First-principles data

[PET-OMat-S (machine-learned potential)] Li₂O₈TaTi₃ (P4₃32) (remark: without LO-TO splitting): highest-frequency Γ mode without LO–TO splitting = 601 cm-1
[MACE-MPA-0 (machine-learned potential)] CoNi₂Pd₂ (I4/mmm) (remark: without LO-TO splitting): highest-frequency Γ mode without LO–TO splitting = 240 cm-1
[PET-OMat-S (machine-learned potential)] NiPt₂Zr (I4/mmm) (remark: without LO-TO splitting): highest-frequency Γ mode without LO–TO splitting = 193 cm-1
[PET-OMAD-S+D3(BJ) (machine-learned potential)] InSe₃Y (R3m) (remark: without LO-TO splitting): highest-frequency Γ mode without LO–TO splitting = 249 cm-1